Within DFT-PBE, Cd4Ca4As3PCl4 (space group P-6m2) ((0001)-plane biaxial strain: +1%, cell clamped out of plane) is found to have a mean distance to the nearest neighbour of 2.715 Å, a shortest distance from P to its first shell of neighbours of 2.664 Å and a longest distance from P to its first shell of neighbours of 2.664 Å. rhodochrosite (MnCO3) (space group R-3c) (+1% uniaxial strain along [11-20], other dimensions held) was studied in DFT-PBEsol, where its mean distance to the nearest neighbour equals 1.468 Å, its shortest distance from Mn to its first shell of neighbours equals 2.166 Å and its longest distance from Mn to its first shell of neighbours equals 2.183 Å. Within PBE+D3(BJ), TiMo2NbS8 (space group P3m1) (-3% uniaxial deformation along [1-100], cell otherwise fixed) is found to have a mean distance to the nearest neighbour of 2.397 Å, a shortest distance from Ti to its first shell of neighbours of 2.382 Å and a longest distance from Ti to its first shell of neighbours of 2.396 Å. Within DFT-PBEsol, 21R-silicon carbide (space group R3m) (strained +4.5% in shear between [0001] and [1-100]) is found to have a mean distance to the nearest neighbour of 1.875 Å, a shortest distance from Si to its first shell of neighbours of 1.872 Å and a longest distance from Si to its first shell of neighbours of 1.906 Å. TlInN2 (space group Cm) (strained +3% in shear between [001] and [010]) was studied in DFT-PBEsol, where its mean distance to the nearest neighbour equals 2.172 Å, its shortest distance from N to its first shell of neighbours equals 2.148 Å and its longest distance from N to its first shell of neighbours equals 2.245 Å. Within DFT-PBE, an isolated sheet of ZrTe2 (zirconium ditelluride) (ε_biax = +6% in plane) is found to have a mean distance to the nearest neighbour of 2.959 Å, a height between the outermost atoms of 3.364 Å, a shortest distance from Zr to its first shell of neighbours of 2.959 Å and a longest distance from Zr to its first shell of neighbours of 2.959 Å. Sc2Ag5Al (space group R-3m) (-3% uniaxial deformation along [11-20], cell otherwise fixed) was studied in DFT-PBE, where its mean distance to the nearest neighbour equals 2.797 Å, its shortest distance from Sc to its first shell of neighbours equals 2.793 Å and its longest distance from Sc to its first shell of neighbours equals 3.339 Å. Within DFT-PBEsol, InNaO (space group P4/mmm) ((001)-plane biaxial strain: +2.4%, cell clamped out of plane) is found to have a mean distance to the nearest neighbour of 2.285 Å, a shortest distance from O to its first shell of neighbours of 2.216 Å and a longest distance from O to its first shell of neighbours of 2.424 Å. In2GaAlAs2P2 (space group Pmm2) (+4.5% shear strain between [100] and [010]) was studied in DFT (LDA), where its mean distance to the nearest neighbour equals 2.438 Å, its shortest distance from Al to its first shell of neighbours equals 2.385 Å and its longest distance from Al to its first shell of neighbours equals 2.446 Å. 3R-AgNiO2 (space group R-3m) (-2.4% uniaxial strain along [11-20], other dimensions held) was studied in DFT-PBE, where its mean distance to the nearest neighbour equals 1.979 Å, its shortest distance from Ni to its first shell of neighbours equals 1.937 Å and its longest distance from Ni to its first shell of neighbours equals 1.980 Å. Within DFT-PBEsol, PdAu7 (space group Cmmm) (-3% uniaxial deformation along [100], cell otherwise fixed) is found to have a mean distance to the nearest neighbour of 2.786 Å, a shortest distance from Au to its first shell of neighbours of 2.769 Å and a longest distance from Au to its first shell of neighbours of 2.900 Å. Within DFT-PBEsol, Sc2GaAlO6 (space group Cm) (+3.6% biaxial strain in the (100) plane, other dimensions held) is found to have a mean distance to the nearest neighbour of 1.924 Å, a shortest distance from O to its first shell of neighbours of 1.792 Å and a longest distance from O to its first shell of neighbours of 2.237 Å. Within DFT (LDA), PdPTe (space group Cm) (+2% uniaxial deformation along [100], cell otherwise fixed) is found to have a mean distance to the nearest neighbour of 2.476 Å, a shortest distance from Te to its first shell of neighbours of 2.640 Å and a longest distance from Te to its first shell of neighbours of 2.795 Å. Within PBE+D3(BJ), ZrPtSe4 (space group P-3m1) ((0001)-plane biaxial strain: +1.6%, cell clamped out of plane) is found to have a mean distance to the nearest neighbour of 2.616 Å, a shortest distance from Pt to its first shell of neighbours of 2.529 Å and a longest distance from Pt to its first shell of neighbours of 2.529 Å. Ba2SrTi3O9 (space group Pm) ((001)-plane biaxial strain: +2.4%, cell clamped out of plane) was studied in DFT-r2SCAN, where its mean distance to the nearest neighbour equals 2.072 Å, its shortest distance from Ba to its first shell of neighbours equals 2.793 Å and its longest distance from Ba to its first shell of neighbours equals 2.988 Å. W5Co3Pt2 (space group P4/mmm) (strained +1.5% in shear between [001] and [100]) was studied in DFT-PBE, where its mean distance to the nearest neighbour equals 2.634 Å, its shortest distance from Co to its first shell of neighbours equals 2.590 Å and its longest distance from Co to its first shell of neighbours equals 2.699 Å. TiSiC2 (space group P3m1) (constrained to the HfSiC2 lattice) was studied in DFT-PBEsol, where its mean distance to the nearest neighbour equals 2.008 Å and its mean distance from the Ti site to its 4 nearest neighbours equals 2.081 Å. Within DFT-PBEsol, Ag2CuNbO4 (space group P-6m2) (constrained to the Na2CuNbO4 lattice) is found to have a mean distance to the nearest neighbour of 2.048 Å and a mean distance from the Ag site to its 3 nearest neighbours of 2.368 Å. Zr3GeO8 (space group Immm) (+2% uniaxial deformation along [010], cell otherwise fixed) was studied in DFT-PBE, where its mean distance to the nearest neighbour equals 2.014 Å, its shortest distance from Zr to its first shell of neighbours equals 2.064 Å and its longest distance from Zr to its first shell of neighbours equals 2.167 Å. CoPd (space group P4/mmm) ((001)-plane biaxial strain: +2%, cell clamped out of plane) was studied in DFT-PBEsol, where its mean distance to the nearest neighbour equals 2.645 Å, its shortest distance from Pd to its first shell of neighbours equals 2.645 Å and its longest distance from Pd to its first shell of neighbours equals 2.682 Å. Within DFT-PBE, Y4Ga3BN8 (space group Pm) (constrained to the In4Ga3BN8 lattice) is found to have a mean distance to the nearest neighbour of 1.920 Å and a mean distance from the Y site to its 4 nearest neighbours of 2.228 Å. Within DFT-PBEsol, Na2O (sodium oxide) (space group Pn-3m) (constrained to the Ag2O lattice) is found to have a mean distance to the nearest neighbour of 2.039 Å and a mean distance from the Na site to its 2 nearest neighbours of 2.039 Å. Ca2In2O5 (space group Ima2) ((001)-plane biaxial strain: +1%, cell clamped out of plane) was studied in DFT-PBE, where its mean distance to the nearest neighbour equals 2.157 Å, its shortest distance from In to its first shell of neighbours equals 2.061 Å and its longest distance from In to its first shell of neighbours equals 2.295 Å. Ir2GaPb (space group P-6m2) (constrained to the Ir2GaSb lattice) was studied in DFT-PBE, where its mean distance to the nearest neighbour equals 2.596 Å and its mean distance from the Pb site to its 6 nearest neighbours equals 2.709 Å. Within DFT-PBE, a sheet of HfSnSe2Te2 (-3% biaxial strain in its plane) is found to have a mean distance to the nearest neighbour of 2.739 Å, a height between the outermost atoms of 3.519 Å, a shortest distance from Sn to its first shell of neighbours of 2.758 Å and a longest distance from Sn to its first shell of neighbours of 2.948 Å. CoPtGe2Si2 (space group R-3m) (on the lattice of CoNiGe2Si2) was studied in DFT-PBEsol, where its mean distance to the nearest neighbour equals 2.286 Å and its mean distance from the Pt site to its 8 nearest neighbours equals 2.460 Å. Within DFT-PBEsol, Cd2SeTe (space group P3m1) ((0001)-plane biaxial strain: +1.6%, cell clamped out of plane) is found to have a mean distance to the nearest neighbour of 2.701 Å, a shortest distance from Te to its first shell of neighbours of 2.791 Å and a longest distance from Te to its first shell of neighbours of 2.829 Å. Within DFT-PBEsol, Li4Na2HgPb (space group P4/mmm) ((001)-plane biaxial strain: +1.6%, cell clamped out of plane) is found to have a mean distance to the nearest neighbour of 3.018 Å, a shortest distance from Pb to its first shell of neighbours of 3.007 Å and a longest distance from Pb to its first shell of neighbours of 3.571 Å. Within PBE+D3(BJ), NbMo3S8 (space group Imm2) ((010)-plane biaxial strain: +2.4%, cell clamped out of plane) is found to have a mean distance to the nearest neighbour of 2.426 Å, a shortest distance from Nb to its first shell of neighbours of 2.451 Å and a longest distance from Nb to its first shell of neighbours of 2.466 Å. HfZrSiO6 (space group P3m1) (constrained to the HfZrTiO6 lattice) was studied in DFT-PBE, where its mean distance to the nearest neighbour equals 2.038 Å and its mean distance from the Si site to its 8 nearest neighbours equals 2.053 Å. NiAs3 (space group Im-3) (constrained to the NiP3 lattice) was studied in DFT-PBEsol, where its mean distance to the nearest neighbour equals 2.203 Å and its mean distance from the As site to its 4 nearest neighbours equals 2.290 Å. BiAlO3 (space group P4mm) (constrained to the BiFeO3 lattice) was studied in rev-vdW-DF2, where its mean distance to the nearest neighbour equals 1.965 Å and its mean distance from the Al site to its 5 nearest neighbours equals 1.915 Å.